Simulation summary

An In dopant on an Al site in ordered Ga$_{0.5}$Al$_{0.5}$Sb (space group P$\bar{4}$m2) (ordered alloy) was studied in DD-RSH-CAM, where its distance from the In atom to its nearest neighbour, Sb (charge 0) equals 2.78 Å and its displacement of the In atom from the lattice site (charge 0) equals 0.01 Å.